Simulation summary

Calculations on ThSi2 (space group I4/mmm) with PET-OMat-S (machine-learned potential) yield a total energy with respect to the I41/amd structure of 347.4 meV per atom.